Calculated properties

Calculations on SnCdSe2 (space group C2/m, No. 12) with HSE06 hybrid DFT yield a calculated bandgap of 0.00 eV.

Calculations on KRb5SOTe (space group P4mm, No. 99) with HSE06 hybrid DFT yield a calculated bandgap of 1.75 eV.